Simulation summary

Task: estimate the SG4 result for Sc2SiSe (C2/m).
Answer: density of states N(E) averaged over approximately EF ± 0.4 eV 0.314 states/eV per atom

Task: estimate the WC result for TaVSn2 (Imm2).
Answer: density of states N(E) averaged over approximately EF ± 0.4 eV 0.690 states/eV per atom

Task: estimate the GGA-PBEsol result for Ta2NbRu6Pt3 (C2/m) (under an applied pressure of 6 GPa).
Answer: density of states N(E) averaged over approximately EF ± 0.4 eV 0.708 states/eV per atom

Q: What does r²SCAN give for Nb5Co (P4/mmm)?
A: The density of states N(E) averaged over approximately EF ± 0.4 eV is 1.064 states/eV per atom and the ω_max(Γ) of the simulation cell is 236.1 1/cm.

Q: What does HSE give for Hf10ZnCd (I4/mmm)?
A: The density of states N(E) averaged over approximately EF ± 0.4 eV is 0.801 states/eV per atom.

Task: estimate the r²SCAN result for Zr4TiGa (P4/mmm).
Answer: density of states N(E) averaged over approximately EF ± 0.4 eV 1.142 states/eV per atom

Task: estimate the LDA result for paramontroseite VO2 (Pnma) (-1% biaxial strain in the (001) plane).
Answer: density of states N(E) averaged over approximately EF ± 0.4 eV 0.511 states/eV per atom, spin polarization ratio near the Fermi energy 81.18 % and largest local magnetic moment (spin contribution) 1.110 μB

Task: estimate the LDA result for AgPS (Pnma) (under an applied pressure of 4.5 GPa).
Answer: density of states N(E) averaged over approximately EF ± 0.4 eV 0.074 states/eV per atom

Task: estimate the WC result for TiSi2 (P21/m).
Answer: density of states N(E) averaged over approximately EF ± 0.4 eV 0.290 states/eV per atom

Task: estimate the MS0 result for TaVMn4Ga2 (I4/mmm) (remark: doubtful).
Answer: density of states N(E) averaged over approximately EF ± 0.4 eV 0.391 states/eV per atom, spin polarization ratio near the Fermi energy -81.83 % and largest local magnetic moment (spin contribution) 1.399 μB

Q: What does PBEsol+SOC give for Co6In2CN (Fm-3m)?
A: The density of states N(E) averaged over approximately EF ± 0.4 eV is 0.902 states/eV per atom, the largest local magnetic moment (spin contribution) is 0.762 μB and the largest absolute orbital contribution to an atom's magnetic moment is 0.040 μB.

Task: estimate the HSE result for CoPtSi4 (P4/mmm) (remark: doubtful).
Answer: density of states N(E) averaged over approximately EF ± 0.4 eV 0.214 states/eV per atom

Q: What does optB88-vdW give for Sc3HfZr2Ni6 (C2/m) (under biaxial strain of +1% in the (001) plane)?
A: The density of states N(E) averaged over approximately EF ± 0.4 eV is 0.888 states/eV per atom.

Q: What does HSE06+D3(BJ) give for LiSe5S3 (P1)?
A: The density of states N(E) averaged over approximately EF ± 0.4 eV is 0.225 states/eV per atom.

Q: What does HSE give for TaNb5S6 (P-31m) (under biaxial strain of +1% in the (0001) plane)?
A: The density of states N(E) averaged over approximately EF ± 0.4 eV is 0.496 states/eV per atom, the strain energy is 2.739 meV/atom and the average in-plane stress (tensile positive) is 3.236 GPa.

Task: estimate the r2SCAN+SOC result for Ir6SnPb5 (R32).
Answer: density of states N(E) averaged over approximately EF ± 0.4 eV 0.587 states/eV per atom and E_mix (ref. IrSn and IrPb, both P63/mmc) 0.463 meV/atom

Q: What does LDA give for AlSnSeS (Ima2)?
A: The density of states N(E) averaged over approximately EF ± 0.4 eV is 0.297 states/eV per atom.

Task: estimate the LDA result for V3Cr2W7 (Immm) (under biaxial strain of +2.4% in the (100) plane).
Answer: density of states N(E) averaged over approximately EF ± 0.4 eV 0.558 states/eV per atom

Q: What does r2SCAN+SOC give for Pt4SiGe3 (Pm)?
A: The density of states N(E) averaged over approximately EF ± 0.4 eV is 0.255 states/eV per atom and the E_mix (ref. PtSi and PtGe, both Pnma) is 3.411 meV/atom.

Task: estimate the LDA result for Ta2NbS6 (Cm).
Answer: density of states N(E) averaged over approximately EF ± 0.4 eV 0.664 states/eV per atom and E_mix (ref. TaS2 and NbS2, both R3m) -0.556 meV/atom

Q: What does revTPSS give for La8AgAuAl2 (I4/mmm)?
A: The density of states N(E) averaged over approximately EF ± 0.4 eV is 1.034 states/eV per atom.

Q: What does r2SCAN+rVV10 give for YZrSb (I4/mmm)?
A: The density of states N(E) averaged over approximately EF ± 0.4 eV is 0.878 states/eV per atom.

Task: estimate the rev-vdW-DF2 result for Pd6In3Tl2Ga (Cmmm).
Answer: density of states N(E) averaged over approximately EF ± 0.4 eV 0.348 states/eV per atom

Task: estimate the r2SCAN+D3(BJ) result for Re3S3Se2Te (Cm).
Answer: density of states N(E) averaged over approximately EF ± 0.4 eV 0.343 states/eV per atom and ω_max(Γ) of the simulation cell 408.4 1/cm